{"compound": "hexagonal LaFrO2", "space_group": "No. 194", "system": "in the FrYO2 lattice", "method": "SG4", "relative permittivity ε_r (electronic contribution, averaged over directions)": 4.652, "zero-frequency electronic refractive index (directional average)": 2.157, "linear birefringence (e-ray index minus o-ray index)": -0.076}